Calculated properties

r²SCAN gives ZnFe2Hf2 (space group P4/mbm) an electronic density of states near the Fermi level (within about 0.4 eV) of 0.812 states/eV per atom, a spin polarization around the Fermi energy of -9.43 % and a highest spin magnetic moment among all atomic sites of 2.250 μB.
PBEsol predicts that As_{C} in Y2CSe (space group P63/mmc) (1 in 8) has an electronic density of states near the Fermi level (within about 0.4 eV) of 0.154 states/eV per atom.
PBEsol predicts that Al3AuSc2 (space group R-3m) has an electronic density of states near the Fermi level (within about 0.4 eV) of 0.712 states/eV per atom.
PBEsol predicts that Pd14MnNb (space group P4/mmm) has an electronic density of states near the Fermi level (within about 0.4 eV) of 1.046 states/eV per atom, a spin polarization around the Fermi energy of 0.75 % and a highest spin magnetic moment among all atomic sites of 3.850 μB.
PBEsol gives neutral Vac_{U} in USeTe (space group Pnma) (24-atom cell) an electronic density of states near the Fermi level (within about 0.4 eV) of 1.855 states/eV per atom, a spin polarization around the Fermi energy of 84.03 %, a total spin moment per cell of 10.66 μB and a highest spin magnetic moment among all atomic sites of 1.624 μB.
r²SCAN+rVV10 gives InPd3 (space group Pmmn) an electronic density of states near the Fermi level (within about 0.4 eV) of 0.442 states/eV per atom.
LDA (VWN) gives neutral Rh_{Pt} in PtRhFe4 (space group F-43m) (24-atom cell) an electronic density of states near the Fermi level (within about 0.4 eV) of 1.274 states/eV per atom, a spin polarization around the Fermi energy of 27.66 %, a total spin moment per cell of 40.66 μB and a highest spin magnetic moment among all atomic sites of 2.244 μB.
HSE06 gives Ni_{Cu} in NiAs-type CuSn (space group P63/mmc) (1 in 16) an electronic density of states near the Fermi level (within about 0.4 eV) of 0.249 states/eV per atom.
OFR2 predicts that Pb substituting for In (next to 4 In and 2 Se) in In2Se (space group C2/m) (1 in 16) has an electronic density of states near the Fermi level (within about 0.4 eV) of 0.234 states/eV per atom.
r²SCAN gives CrZn6 (space group I4/mmm) an electronic density of states near the Fermi level (within about 0.4 eV) of 0.340 states/eV per atom and a highest spin magnetic moment among all atomic sites of 2.958 μB.
r²SCAN+SOC predicts that TaNb3W2C3 (space group P3m1) has an electronic density of states near the Fermi level (within about 0.4 eV) of 0.361 states/eV per atom.
r²SCAN gives a neutral Al-on-Cu antisite (next to 6 Al, 4 Cu and 2 Ni) in NiCu5Al4 (space group Cm) (30-atom cell) an electronic density of states near the Fermi level (within about 0.4 eV) of 0.274 states/eV per atom.
HSEsol predicts that neutral Nb_{Pd} in PdPtRhNb (space group I-4m2) (32-atom cell) has an electronic density of states near the Fermi level (within about 0.4 eV) of 0.421 states/eV per atom.
GAM gives Zr_{Y} (8-fold site) in GaPd2Y3 (space group P4/mmm) (1 in 12) an electronic density of states near the Fermi level (within about 0.4 eV) of 0.760 states/eV per atom.
WC predicts that Bi substituting for Mo in A15 Mo3Al (space group Pm-3n) (16.7% Bi) has an electronic density of states near the Fermi level (within about 0.4 eV) of 0.784 states/eV per atom.
HSE06+D3(BJ) gives a neutral Li interstitial in HfNbPtS6 (space group P3m1) (36-atom cell) an electronic density of states near the Fermi level (within about 0.4 eV) of 0.229 states/eV per atom.
r²SCAN+D3(BJ) gives a neutral Y vacancy in Mg8YZn4 (space group C2/m) (52-atom cell) an electronic density of states near the Fermi level (within about 0.4 eV) of 0.333 states/eV per atom.
HSE06 gives Bi_{Pb} in NbTiPb2O6 (space group Fm-3m) (1 in 8) an electronic density of states near the Fermi level (within about 0.4 eV) of 0.310 states/eV per atom.
r²SCAN+SOC gives PtRh3Te8 (space group C2/m) an electronic density of states near the Fermi level (within about 0.4 eV) of 0.406 states/eV per atom.
PBEsol predicts that neutral In_{Te} (site 2 of 4) in GaIn4Te4Se (space group Imm2) (30-atom cell) has an electronic density of states near the Fermi level (within about 0.4 eV) of 0.368 states/eV per atom.
MS1 predicts that Ga2TiHf2 (space group P4/mbm) has an electronic density of states near the Fermi level (within about 0.4 eV) of 0.650 states/eV per atom, a spin polarization around the Fermi energy of 0.94 % and a highest spin magnetic moment among all atomic sites of 1.104 μB.
HSE06 gives La3Cu2Zn7 (space group C2/m) an electronic density of states near the Fermi level (within about 0.4 eV) of 0.496 states/eV per atom.
r²SCAN predicts that neutral Vac_{La} in InPd2La2 (space group P4/mbm) (30-atom cell) has an electronic density of states near the Fermi level (within about 0.4 eV) of 0.626 states/eV per atom.
MS0 predicts that Al10Pt4NbTa (space group Cmmm) has an electronic density of states near the Fermi level (within about 0.4 eV) of 0.390 states/eV per atom and an alloy formation enthalpy from the I4/mmm parent compounds NbPt2Al5 and TaPt2Al5 of 2.098 meV atom⁻¹.